{"compound": "WRh2Cu", "space_group": "I4/mmm", "method": "r2SCAN", "formation energy [eV/atom]": -0.16}
{"compound": "PdCo3Si4", "space_group": "R3", "method": "vdW-DF", "remark": "doubtful: it includes the strain energy of another functional's geometry", "formation energy [eV/atom]": -0.20}
{"compound": "Pd3Ir3Ge2Si", "space_group": "P-6", "method": "rev-vdW-DF2", "remark": "doubtful: it includes the strain energy of another functional's geometry", "formation energy [eV/atom]": -0.23}
{"compound": "Mg5S3Te2", "space_group": "Imm2", "method": "MS0", "formation energy [eV/atom]": -1.32}
{"compound": "TiGe2C3", "space_group": "P63mc", "method": "PBEsol", "formation energy [eV/atom]": 0.26}
{"compound": "TiTaN2", "space_group": "Cmc21", "method": "LDA", "formation energy [eV/atom]": -1.71}
{"compound": "Cu2Sc2Ba3O5S2", "space_group": "I4/mmm", "method": "HSE06", "formation energy [eV/atom]": -2.56}
{"compound": "Pd6Ti2ZrMg3", "space_group": "Immm", "method": "PBEsol", "formation energy [eV/atom]": -0.63}